At the PBEsol level, HfSi5N8 [R-3m] shows a Debye temperature from elastic constants of 922.2 K.